Simulation summary

Task: estimate the transition-state theory on r²SCAN+rVV10 (no better than guessing on published processes) result for the initial uptake of tetraisopropoxohafnium with no inhibitor on bare TiN(100) versus amorphous SiO2 with 4.1 OH per nm² (precursor at 10 Pa) (remark: this method missed its lab check on sticking probabilities; first steps on ideal surfaces, not a film's selectivity; one patch of a glass that a learned potential made; the slab has a lower form; this approach missed its lab check on selectivity; uptake on TiN(100) may be too high).
Answer: orders of magnitude in uptake-rate ratio, TiN(100) over SiO₂, at 150 °C 0.0, orders of magnitude in uptake-rate ratio, TiN(100) over SiO₂, at 250 °C 0.0 and orders of magnitude in uptake-rate ratio, TiN(100) over SiO₂, at 350 °C 0.0